PdCuF6 (R-3), Cd substituting for Cu, 1 in 4 by PBEsol => energy of substitution -1.8 eV
Pu2O3 (P-3m1) by r2SCAN (remark: doubtful) => computed E_gap 0.0 eV
(112̄0)-oriented TiZnGa surface (P6̄m2), slab thickness = 8.4 Å by PBEsol => density of states N(E) averaged over approximately EF ± 0.2 eV 0.712 states/eV per atom
Hf₃S₄Se₂ (P31m) by LDA (VWN) => me* 0.52 m0
Ca₅Ag (C2/m), neutral vacancy on the Ca sublattice (V_Ca) (10-fold site), calculated in a cell of 36 atoms by HSE12s => density of states N(E) averaged over approximately EF ± 0.4 eV 0.850 states/eV per atom
(100)-oriented YCo₂Si₂ surface (I4/mmm), slab thickness = 7.7 Å by PBEsol => γ_surf 2.4 J m⁻²
CoNiSi₄ (Pmmn), substitutional Cu on the Co site (Cu_Co), 1/4 substitution by WC => density of states N(E) averaged over approximately EF ± 0.4 eV 0.206 states/eV per atom
TiClI2 (Cmcm), neutral Cl vacancy, 32-atom cell by rVV10 => density of states N(E) averaged over approximately EF ± 0.4 eV 0.899 states/eV per atom, DOS spin polarization near EF 15.24 %, net spin magnetic moment per cell 0.988 μB, maximum site-projected spin moment 0.231 μB